CdNiO2 (space group Pmmm) / DFT (PBE) / net magnetic moment μ 0.00 μB per atom
FMnO3Sb (space group P21/c) / DFT (r2SCAN) / net magnetic moment μ 0.00 μB per atom
STeV (space group R3m), at 2 GPa / PBE+D3(BJ) / net magnetic moment μ 0.25 μB per atom
Ba2CrSi2O8 (space group P4bm) / WC / net magnetic moment μ 0.15 μB per atom
B2FePt (space group Amm2) / DFT (PBEsol) / net magnetic moment μ 0.29 μB per atom
Ni2ReSn (space group Fm-3m), using the Ni2MnSn cell parameters / WC / net magnetic moment μ 0.27 μB per atom
MgMn2O4 (space group Fddd) / PBE+U / net magnetic moment μ 0.00 μB per atom; vs lab value: MgMn2O4 (phase not stated): saturation moment per atom 0.029 μB (4.2 K, approximate)
S4SbV (space group P-6m2), FM state / vdW-DF-cx / net magnetic moment μ 0.12 μB per atom
S2Se2SnV, free-standing 2D crystal, uniaxial strain of -1.5% in the sheet plane, transverse to the shortest primitive vector / DFT (PBE) / net magnetic moment μ 0.13 μB per atom
Ni3O8Zr2 (space group C2/c) / DFT (r2SCAN) / net magnetic moment μ 0.31 μB per atom
Co3In2Te2 (space group R-3m), FM state / DFT (PBEsol) / net magnetic moment μ 0.31 μB per atom
HfNiCd (space group P-62m) / DFT (PBE) / net magnetic moment μ 0.00 μB per atom
AsCeCrS (space group P4/nmm) / HSE03 / net magnetic moment μ 0.00 μB per atom
ordered Ta0.25Nb0.75Co2 (space group R3m), [0001] axis strained uniaxially by +0.8% / DFT (PBE) (remark: doubtful) / net magnetic moment μ 0.13 μB per atom
ordered MnSe0.5Te0.5 (space group P3m1), using the Zn2SeTe cell parameters / DFT (PBE) / net magnetic moment μ 2.43 μB per atom
CoMnNi6 (space group P4/mmm) / AM05 / net magnetic moment μ 1.09 μB per atom